Calculated properties

Zn$_6$S$_3$Se$_2$Te (#156), +1.5% biaxial strain in the (0001) plane by r²SCAN → lowest zone-center optical phonon frequency (negative if imaginary) 33.05 1/cm
Zr6Ti4AgAu (I4/mmm) by EAM (force field) → second-order elastic constant C$_{44}$ 54.09 GPa, Hill-averaged Poisson ratio 0.376, longitudinal wave speed c$_L$ in a polycrystal 4.583 km s⁻¹, transverse sound velocity v$_t$ of the polycrystalline aggregate 2.042 km s⁻¹, θ$_D$^el 250.7 K